| Compound | Symmetry | System | Method | Substitution energy [eV] |
|---|---|---|---|---|
| CuPtTaZn | F-43m | Fe dopant on a Pt site (Fe_{Pt}), 1 out of 8 | r²SCAN | 2.04 |